First-principles data

Formula, Space group, Functional, Unscreened free-electron (Drude) plasma energy [eV], Lowest plasmon energy [eV], Percentage of solar radiation absorbed by an opaque slab [%], Light transmittance τv of a 10 nm layer [%], Spectral width of the indefinite-permittivity range [eV], Absorptive part ε2 of the interband dielectric function averaged from 800 to 2500 nm
Y3BiSb2, "P-3m1, trigonal", r²SCAN+rVV10, 2.24, 14.94, 60, 33, 0.00, 8.4